First-principles data

Calculations on a vacancy on the Si sublattice in monoclinic Ag2CdS2Se2Si (space group C2, monoclinic) with r2SCAN with HSE06 band edges yield a number of unpaired spins in charge state +2 of 0.00, a number of unpaired spins in charge state +1 of 1, a number of unpaired spins in charge state 0 of 0.00, a number of unpaired spins in charge state -1 of 1 and a number of unpaired spins in charge state -2 of 0.00.
Calculations on the (001) facet of orthorhombic Nd2SnZn5 (space group Cmcm, orthorhombic) (outermost layer a half-occupied layer of NdZnSn, subsurface Zn) with r2SCAN yield a surface energy σ of 1.21 J/m2.
With r2SCAN+rVV10 with HSE06 band edges, we obtain for V on Sn's site in MgIn2SnAs4 (space group I-42m) a photoluminescence linewidth at 300 K for recombination of a valence-band hole with the defect in charge state -1 of 0.19 eV.
With HSE06, we obtain for a Si–N defect pair (Si_Al–N_O) in corundum (Al2O3) (remark: N_O–Si_Al(+4) may not be converged; shallow levels aren't counted) a highest stable charge state of 4 e.
With r2SCAN, we obtain for trigonal Cd2EuP2 (space group P-3m1, trigonal) a ΔEf of -0.76 eV per atom.
With r2SCAN, we obtain for the (10-1) facet of monoclinic BiCaCuS3 (space group P2_1/m, monoclinic) (outermost layer Ca, subsurface S) an outward relaxation of surface Ca atoms relative to the slab center of -0.56 Å.
With r2SCAN+U+rVV10, we obtain for triclinic F2O7Te2V2 (space group P-1, triclinic) a ΔEf of -1.99 eV per atom.
Calculations on hexagonal CuS7SnTb3 (space group P6_3, hexagonal) with r2SCAN with HSE06 band edges yield a p-type Fermi-level pinning energy relative to the valence band maximum of 0.43 eV and an EC − EF at the n-type dopability limit of 0.82 eV.